orthorhombic RuMgAs (Pnma), aluminum on the arsenic site (AlAs), 1-in-8 replacement
functional: DFT-HSE06
density of states within about 0.4 eV of the Fermi level: 0.352 states/eV per atom

RuZnO4 (P2/c), (001) surface, 7.5 Å film
functional: DFT-PBEsol
surface energy: 1.1 J/m2

Sc3Fe2Co7 (R-3m), Os substituting for Fe, 1 in 6
functional: DFT-PBEsol
lattice constant a: 4.781 Å
lattice constant c: 23.21 Å
mean distance from the doped site to its 6 nearest neighbours: 2.420 Å
change in volume per atom: -0.308 %

TiMo (Pmmn)
functional: PET-OMAD-S (machine-learned potential)
formation energy: -0.1 eV/atom

triclinic Bi3Sb3S2Te7 (P1)
functional: r2SCAN+D4
hole mass (harmonic mean over directions): 0.403 m_e

HfNb2Ti3C6 (C2/m)
functional: DFT-PBEsol
density of states within about 0.4 eV of the Fermi level: 0.272 states/eV per atom

orthorhombic AlPt4Sc2Ge (Amm2), (010) facet, thickness t = 7.0 Å
functional: DFT-HSE06
calculated band gap: 0.0 eV

tetragonal SnCdNa2Te4 (I-4), bismuth on the tin site (BiSn), 1-in-4 replacement
functional: TASK
net spin moment of the cell: 0.997 μB
largest spin moment on one atom: 0.136 μB